formula & case & method & remark & result \\
\hline
V_O in a-Ga-Zn-O (Ga:Zn = 1:1) & structure 2, 162 atoms per cell, EF = EC, μ = ½E(O2) & DD-PBE0 & a learned potential made the glass; not checked against measurements & min. E_f over sites (charge state +2) 3.77 eV; min. E_f over sites (charge state 0) 3.15 eV \\
Al in place of one Co atom 0.1 Å below the Co/Si-terminated CoSi(100) surface & - & rev-vdW-DF2 & - & Al height above the topmost atoms of the clean surface 0.29 Å; Al off-centering distance 0.38 Å; distance from the aluminum atom to its nearest silicon neighbor 2.44 Å; distance from the aluminum atom to its nearest cobalt neighbor 2.59 Å; Bader charge on Al 1.41 e; max. host atom displacement 0.21 Å \\
an adatom of O on free-standing monolayer GeS (puckered) & - & dielectric-dependent range-separated hybrid r²SCAN & the same atoms are lower as another defect; one charge is never the lowest in HSE06 (negative U); an unsure charge correction; a charge is only barely stable; such values missed their lab check & ε(+2/+1) − Ev 0.28 eV; Ec − ε(+2/+1) 3.18 eV; ε(+2/+1) vs. vacuum -5.86 eV \\
atomic H adsorbed on α-cristobalite SiO2(101) with 2.4 OSiMe3 and 2.4 OH per nm² & adsorbate loading of 0.61 per nm² & HSE06-D3//r²SCAN+rVV10 & not checked against measurements; one of several forms of this termination; at best metastable, as a reacted form is lower in r2SCAN+rVV10 & binding energy to the surface (negative if bound) -0.05 eV; binding energy relative to ½ H2 (negative = more stable than ½ H2) 2.21 eV \\
non-crystalline In–Ga–Zn oxide with [In]:[Ga]:[Zn] = 4:2:3 & O atom (bonded to 3 In and 1 Zn at 1.98 to 2.19 Å), pristine, quenched model 4 & HSE06 on r²SCAN geometries & such values missed their lab check; a learned potential made the glass & ¹⁷O C_Q -2.95 MHz \\
gas-phase dissociative ionization e⁻ + WCp(NO) → W(NO)⁺ + Cp + 2 e⁻ & - & ωB97M-V//ωB97X-D3(BJ) & not checked against measurements; a ground state's spin is unsure; spin-contaminated & thermodynamic threshold (T = 0 K) 12.23 eV \\
clean α-Al2O3(0001) surface & surface Al atom (bonded to 3 O, and to N of the adsorbate; 0.4 Å above the adsorbate-free surface's top heavy atom) beside reacted SiH3(NiPr2) (split into C6H16NSi (on Al and O) and H (on Al)), coverage = 0.73/nm2 & r²SCAN on r²SCAN+rVV10 geometries & other products may be lower & ground-state q_Bader(Al) 2.46 e; q_Bader(Al) with the core hole (hole charge included) 2.89 e \\
gas-phase ion-pair formation e⁻ + BMe2 → BMe⁺ + CH3⁻ + e⁻ & - & B2GP-PLYP-D3(BJ)//ωB97X-D3(BJ) & not checked against measurements & thermodynamic threshold (T = 0 K) 11.88 eV \\
InGaZnO4 in the amorphous phase & O atom (bonded to 2 Ga and 1 Zn at 1.87 to 2.00 Å), pristine, quenched model 1 & HSE06 on r²SCAN geometries & such values missed their lab check; a learned potential made the glass & ¹⁷O C_Q 5.64 MHz \\
Mo (110), bare & bis(tert-butylimido)bis(dimethylamido)molybdenum adsorbed on a full inhibitor layer of butanal (bound by butanal → C4H7O* + ½ H2; 5.9 per nm²), less one molecule per cell,, surface cell area 1.54 nm² & optB88-vdW//r²SCAN+rVV10 & not checked against measurements & molecular ΔE_ads (negative for binding) -1.02 eV \\
the reaction Rh(Cp)* + O* → Rh(cyclo[CCHCHCHCH])* + OH* on Rh(211) & - & optB88-vdW//rev-vdW-DF2 & this method puts whole depositions too far uphill & ΔE_rxn (species adsorbed separately) 0.11 eV \\
gas-phase I-loss channel [SnClI3]⁺ → [SnClI2]⁺ + I & - & ωB97M-V//ωB97X-D3(BJ) & not checked against measurements & reaction energy for dissociation at 0 K 0.82 eV \\